DFT results

## GaSbSe4 [P-42c], constrained to the GaPSe4 lattice
HSE06+D3 results
lowest optical phonon at the zone centre (negative if imaginary): 42.01 cm⁻¹

## CaS5Sr4 [I4/mmm]
WC results
formation energy: -2.4 eV/atom

## MgNZr3 [Pm-3m]
MS-PBEl results
volume: 19 Å³/atom

## Al2Co6Y3Zr [R3m]
PET-OMat-S (machine-learned potential) results
shear modulus (Hill average): 45.76 GPa
Young's modulus (Hill average): 121.6 GPa
highest zone-centre vibration of the computed cell: 383.2 cm⁻¹
energy of mixing from Zr2Co3Al and Y2Co3Al in the R-3m structure: 13.81 meV/atom
Poisson's ratio (Hill average): 0.329
longitudinal speed of sound in a polycrystal: 5.135 km/s

## AgCs2F6Ga [Fm-3m]
PBEsol results
static dielectric constant: 9

## Nb3Ti [Fm-3m]
HSE06 results
remark: doubtful: it includes the strain energy of another functional's geometry
formation energy: 0.1 eV/atom

## AsNb8P7 [Cmm2], at p = 12 GPa
r2SCAN results
density of states within about 0.4 eV of the Fermi level: 0.202 states/eV per atom

## Pb4Se2SnTe3 [R3m]
r2SCAN results
volume: 32 Å³/atom

## 4H-zinc sulfide
HSE06 results
computed smallest direct gap: 3.424 eV
expt.: band gap 3.85 eV (4H)

## CdGeO6Te [P312]
DD-RSH-CAM results
computed smallest direct gap: 6.061 eV

## FInLi2O2 [P-3m1]
PBEsol results
shear modulus (Hill average): 43.89 GPa
Young's modulus (Hill average): 112.9 GPa
elastic constant C11: 202.7 GPa
elastic constant C12: 71.25 GPa
elastic constant C13: 36.83 GPa

## PrMn2SiGe [Cmcm]
PBEsol+SOC results
density of states within about 0.2 eV of the Fermi level: 1.482 states/eV per atom
largest spin moment on one atom: 1.715 μB
largest orbital moment on one atom, in size: 1.498 μB

## Hf4MoNb [Cmmm]
PBEsol results
longitudinal speed of sound in a polycrystal: 3.959 km/s
transverse speed of sound in a polycrystal: 1.988 km/s
elastic Debye temperature: 246.1 K

## SSc2Se3Y2 [Pm], -1% isotropic strain within the (001) plane
HISS results
volume: 21 Å³/atom

## GaInPd2 [P4/mmm]
r2SCAN results
remark: without LO-TO splitting
highest zone-center phonon frequency: 175 cm-1

## RhPt3 [Pmmm]
PBEsol results
remark: doubtful
mean Fermi velocity: 3.182 10⁵ m/s